First-principles data

Q: What does DD-r²SCANH give for the strontium scandium titanium oxide SrSc₂TiO₆ (space group P3̄m1, #164) (lattice fixed to that of SrSc₂HfO₆)?
A: The calculated bandgap is 3.71 eV.

Q: What does rVV10 give for SbPO₂F₆ (space group P1̄, #2)?
A: The frequency of the lowest Γ-point optical mode (negative values denote imaginary frequencies) is 36.31 1/cm.

Q: What does DFT-PBEsol give for Ra2LaAsO6 (space group Fm-3m) (remark: without LO-TO splitting)?
A: The highest optical phonon frequency at Γ is 692 1/cm.

Task: estimate the DFT-PBEsol result for LiICl₂ (space group P6₃/mmc, #194) (remark: doubtful).
Answer: ⟨ε∞⟩ 4.074 and static refractive index n(0) averaged over directions 2.018

Task: estimate the DFT (r2SCAN) result for the niobium palladium phosphide NbPd₂P₂ (space group P3̄m1, #164).
Answer: density of states within about 0.2 eV of the Fermi energy 0.519 states/eV per atom, direction-averaged Drude plasma frequency 4.989 eV, in-plane Drude plasma frequency 4.680 eV, Drude ħω_p (c-axis component) 5.557 eV, direction-averaged ρλ 11.51 10⁻¹⁶ Ω m² and in-plane ρλ product 12.86 10⁻¹⁶ Ω m²

Task: estimate the AM05 result for the strontium palladium silicide SrPdSi₃ (space group I4mm, #107).
Answer: density of states within about 0.2 eV of the Fermi energy 0.323 states/eV per atom

Task: estimate the PET-OMat-S (machine-learned potential) result for the Au-Ga-Sn compound Au₂Ga₂Sn (space group P3̄m1, #164).
Answer: G_Hill 6.25 GPa, VRH Young's modulus 18.15 GPa, C11 76.64 GPa, C12 57.12 GPa, C13 56.16 GPa and C33 80.75 GPa

Task: estimate the hybrid DFT (HSE06) result for Ba₄TeO₃ (space group Pm3̄m, #221).
Answer: calculated bandgap 2.73 eV

Task: estimate the DFT-PBEsol result for the tin phosphide Sn₃P₄ (space group P4̄3m, #215).
Answer: volume 24.2 Å³ per atom

Q: What does BEEF-vdW give for ZrNbGe₂Sb₂ (space group P4mm, #99)?
A: The volume is 20.5 Å³ per atom.

Q: What does PBEsol+DMFT give for CsTlInNbTe4 (space group I222)?
A: The largest paramagnetic-state d-shell local moment at long times is 0.047 μB and the largest instantaneous d-shell moment m_inst is 1.732 μB.

Q: What does DFT-PBEsol give for LaRh₂Si₂P (space group I4/mmm, #139)?
A: The formation energy from the elements is -0.89 eV per atom.

Task: estimate the DFT-PBEsol result for RbVOBr₄ (space group C2, #5).
Answer: formation energy from the elements -1.47 eV per atom

Task: estimate the DFT (LDA) result for defect chalcopyrite cadmium aluminum sulfide.
Answer: CBM effective mass 0.27 m_0

Q: What does optB86b-vdW give for RbKAgAs (space group P21/m)?
A: The volume is 30.7 Å³ per atom.

Q: What does MACE-MPA-0 (machine-learned potential) give for the Sc-Rh-Au compound Sc₂RhAu (space group P4/mmm, #123) (remark: without LO-TO splitting)?
A: The highest optical phonon frequency at Γ is 218 1/cm.